DFT results

When ordered BeSe0.5S0.5 (Pmn21) is calculated with HSE06, the formation energy from the elements is -1.04 eV per atom.
When Ta2ReZn intermetallic (Fm-3m) is calculated with GGA-PBEsol, the formation energy from the elements is 0.02 eV per atom.